Q: What does RPBE on r2SCAN geometries give for a Li substitutional on Si in iridium monosilicide (Pnma) (remark: not checked against measurements)?
A: The dissolution energy of Li with elemental bulk Li and Si as reference states is 1.80 eV.

Task: estimate the DFT (LDA) result for wurtzite-phase Al<sub>0.75</sub>Sc<sub>0.25</sub>N in which phosphorus occupies 4.17% of the anion positions (zero stress, single Al<sub>36</sub>Sc<sub>12</sub>P<sub>2</sub>N<sub>46</sub> SQS, homogeneous polarization switching via the nonpolar h-BN-like phase) (remark: the same calculation in r2SCAN+rVV10 missed its lab check; real films switch at far lower fields).
Answer: intrinsic coercive field for forward switching, from the steepest slope of the energy path 17.9 MV/cm and intrinsic coercive field for backward switching, from the steepest slope of the energy path 15.6 MV/cm

Q: What does DFT-PBEsol give for a perovskite cell of 8 KTaO<sub>3</sub> units with 1 of its potassium atoms replaced by sodium (no external stress) (remark: not checked against measurements)?
A: The ΔE<sub>f</sub> w.r.t. 0.875 KTaO<sub>3</sub> + 0.125 NaTaO<sub>3</sub> (both perovskite) is 12.1 meV per formula unit.

Task: estimate the optB88-vdW//rev-vdW-DF2 result for the reaction Al(CH3)2Cl* → Al(CH3)2* + Cl* on Al-terminated Al3Ta(110) precovered with 7.2 Br per nm² (1.4 nm² cell) (remark: the same calculation in rev-vdW-DF2 missed its lab check on clean surfaces' barriers; the layer has a lower arrangement that the search missed; the surface itself rearranges; counts from the reactant's rearranged layer; may include a further rebuilding of the surface; the clean surface was searched harder than the layer; it binds differently on the clean surface; the clean surface's value is doubtful).
Answer: transition-state destabilisation relative to the clean surface, both energies referenced to the gas (positive = less stable) 0.81 eV

Q: What does DD-r2SCAN give for a N substitutional on O neighboring a Zn-on-Ga antisite in indium gallium zinc oxide (P2/m) (ordered cations, at the O site with nearest neighbours 2 Ga + 2 Zn (d<sub>avg</sub> = 2.03 Å), spin moment 1 μB in the -1 charge state and 0 μB in the -2 charge state) (remark: the pair isn't bound at some charges; such values missed their lab check)?
A: The reorganisation energy λ for q = -1, starting at the q = -2 equilibrium geometry is 1.24 eV, the Huang–Rhys S of the final charge state -1 after a vertical transition at the geometry of charge state -2 is 54, the energy of the effective phonon mode at charge -1, 1D configuration coordinate for the -1/-2 transition is 19 meV, the reorganisation energy λ for q = -2, starting at the q = -1 equilibrium geometry is 1.33 eV, the Huang–Rhys S of the final charge state -2 after a vertical transition at the geometry of charge state -1 is 52 and the energy of the effective phonon mode at charge -2, 1D configuration coordinate for the -1/-2 transition is 22 meV.

Task: estimate the PBEsol ΔSCF on r2SCAN geometries result for a Si substitutional on B neighboring a Si substitutional on B in c-boron nitride (charge 0, atom: B with 4 N at 1.57 to 1.58 Å, 2.4 Å from the defect) (remark: such values missed their lab check, which had only other elements).
Answer: B 1s BE shift vs. pristine crystal 0.20 eV

Task: estimate the DFT-HSE06 result for a S substitutional on O neighboring a Cu interstitial defect in monoclinic hafnium dioxide (P2<sub>1</sub>/c) (charge +2, spin 1/2, on the O site with 3 Hf at a mean 2.08 Å, about C1 symmetry, nucleus: Hf with 7 O at 2.04 to 2.20 Å, 3.0 Å from the atom with the most spin) (remark: hardly checked against measurements for such a metal; the isotropic part lacks core polarization).
Answer: smallest-magnitude principal value of the ¹⁷⁷Hf hyperfine tensor -2.91 MHz, ¹⁷⁷Hf HFC principal value A<sub>ii</sub> (second largest in magnitude) -3.64 MHz and ¹⁷⁷Hf A-tensor eigenvalue of largest magnitude -3.84 MHz

Task: estimate the RPBE result for Zn diffusion along the coincidence interface of Cu(001) with TiN(001) (matched at 13:9 surface cells, rotated by 33.7°, TiN strained by 1.5% and 1.5%) (remark: the same calculation in r2SCAN missed its lab check; an idealized interface).
Answer: substitutional Zn energy relative to the most stable Zn site there 0.00 eV, energy of substitutional Zn paired with an Cu-site vacancy, relative to the lowest-energy Zn state there 0.30 eV and excess energy of interstitial or interstitialcy Zn over the most favorable Zn state there 0.30 eV